Simulation summary

second transition state in the aqueous oxidation of the Ge-Si bond of GeH-Si at a corner of a ten-atom cage cut from silicon and capped with H, as on a (111) face, with Si elsewhere (a cluster model of SiGe) by HO2⁻, 3 further explicit waters, etchant at 1 mol/L, multistep oxidation; at this point: Ge-O forms, Ge-Si breaks and O-O breaks | ωB97M-V/SMD//B3LYP-D4 | bond order (Wiberg) of the Ge–Si linkage to the departing fragment: 0.33 | IAO charge on the central Ge atom: -0.29 e | IAO atomic charge on the departing Si atom: 0.74 e | Wiberg bond index (WBI) for the incipient Ge–O bond: 0.15
first intermediate in the aqueous cleavage of the Ge-Si bond of GeH(SiH3)F-SiH3 (a cluster model of SiGe) by F⁻, 3 further explicit waters, etchant at 1 mol/L, associative path; at this point: adduct | ωB97M-V/SMD//B3LYP-D4 | bond order (Wiberg) of the Ge–Si linkage to the departing fragment: 0.97 | IAO charge on the central Ge atom: 0.56 e | IAO atomic charge on the departing Si atom: 0.42 e
first transition state in the aqueous oxidation of the Ge-Si bond of GeHF2-SiH3 (a cluster model of SiGe) by H2O2, 3 further explicit waters, etchant at 1 mol/L, multistep oxidation; at this point: Si-O forms and H transfer | ωB97M-V/SMD//B3LYP-D4 | bond order (Wiberg) of the Ge–Si linkage to the departing fragment: 0.67 | IAO charge on the central Ge atom: 0.92 e | IAO atomic charge on the departing Si atom: 0.68 e
first transition state in the aqueous oxidation of the Ge-Si bond of GeHF2-SiH3 (a cluster model of SiGe) by peracetic acid, 3 further explicit waters, etchant at 1 mol/L, multistep oxidation; at this point: Si-O forms and H transfer | ωB97M-V/SMD//B3LYP-D4 | bond order (Wiberg) of the Ge–Si linkage to the departing fragment: 0.91 | IAO charge on the central Ge atom: 1.09 e | IAO atomic charge on the departing Si atom: 0.53 e
first intermediate (INT1) of the Ge(SiH3)(OH)2-SiH3 + NH2O⁻ reaction in water (Ge–Si bond cleavage, cluster model of SiGe), 3 further explicit waters, etchant at 1 mol/L, associative path; at this point: adduct | ωB97M-V/SMD//B3LYP-D4 | bond order (Wiberg) of the Ge–Si linkage to the departing fragment: 0.93 | IAO charge on the central Ge atom: 0.86 e | IAO atomic charge on the departing Si atom: 0.38 e
second transition state in the aqueous oxidation of the Ge-Si bond of GeH2(SiH3)-SiH3 (a cluster model of SiGe) by HO2⁻, no further explicit waters, etchant at 1 mol/L, multistep oxidation; at this point: Ge-O forms, Ge-Si breaks and O-O breaks | ωB97M-V/SMD//B3LYP-D4 | bond order (Wiberg) of the Ge–Si linkage to the departing fragment: 0.55 | IAO charge on the central Ge atom: -0.08 e | IAO atomic charge on the departing Si atom: 0.78 e | Wiberg bond index (WBI) for the incipient Ge–O bond: 0.15
first intermediate in the aqueous oxidation of the Ge-Si bond of Ge(SiH3)(OH)2-SiH3 (a cluster model of SiGe) by H2O2 with NH3, 3 further explicit waters, etchant at 1 mol/L, its parts already together, multistep oxidation; at this point: with the bond whole | ωB97M-V/SMD//B3LYP-D4 | bond order (Wiberg) of the Ge–Si linkage to the departing fragment: 0.47 | IAO charge on the central Ge atom: 0.55 e | IAO atomic charge on the departing Si atom: 0.81 e
intermediate in the aqueous oxidation of the Ge-Si bond of GeH2(OH)-SiH3 (a cluster model of SiGe) by peracetic acid, 3 further explicit waters, etchant at 1 mol/L, multistep oxidation; at this point: with the bond whole | ωB97M-V/SMD//B3LYP-D4 | bond order (Wiberg) of the Ge–Si linkage to the departing fragment: 0.88 | IAO charge on the central Ge atom: 0.54 e | IAO atomic charge on the departing Si atom: 0.60 e
the intermediate in the aqueous cleavage of the Ge-Si bond of GeH-Si at a corner of a ten-atom cage cut from silicon and capped with H, as on a (111) face, with Si elsewhere (a cluster model of SiGe) by OH⁻, 3 further explicit waters, etchant at 1 mol/L, direct path with no adduct; at this point: with the bond broken and a new group on the center | ωB97M-V/SMD//B3LYP-D4 | bond order (Wiberg) of the Ge–Si linkage to the departing fragment: 0.04 | IAO charge on the central Ge atom: 0.47 e | IAO atomic charge on the departing Si atom: -0.32 e | Ge-O WBO (newly formed bond): 0.70
transition state in the aqueous oxidation of the Ge-Si bond of GeH2(SiH3)-SiH3 (a cluster model of SiGe) by peracetic acid with HF, 3 further explicit waters, etchant at 1 mol/L, its parts already together, one-step oxidation; at this point: Ge-O forms, Si-O forms, Ge-Si breaks, O-O breaks and 2 H transfers | ωB97M-V/SMD//B3LYP-D4 | bond order (Wiberg) of the Ge–Si linkage to the departing fragment: 0.75 | IAO charge on the central Ge atom: 0.01 e | IAO atomic charge on the departing Si atom: 0.65 e | Wiberg bond index (WBI) for the incipient Ge–O bond: 0.14
first transition state in the aqueous oxidation of the Ge-Si bond of Ge(SiH3)(OH)2-SiH3 (a cluster model of SiGe) by HO2⁻, 2 further explicit waters, etchant at 1 mol/L, multistep oxidation; at this point: Ge-O forms | ωB97M-V/SMD//B3LYP-D4 | bond order (Wiberg) of the Ge–Si linkage to the departing fragment: 0.93 | IAO charge on the central Ge atom: 0.86 e | IAO atomic charge on the departing Si atom: 0.39 e | Wiberg bond index (WBI) for the incipient Ge–O bond: 0.10
intermediate in the aqueous oxidation of the Ge-Si bond of Ge(SiH3)(OH)2-SiH3 (a cluster model of SiGe) by H2SO5, 3 further explicit waters, etchant at 1 mol/L, its parts already together, multistep oxidation; at this point: adduct | ωB97M-V/SMD//B3LYP-D4 | bond order (Wiberg) of the Ge–Si linkage to the departing fragment: 0.94 | IAO charge on the central Ge atom: 0.81 e | IAO atomic charge on the departing Si atom: 0.46 e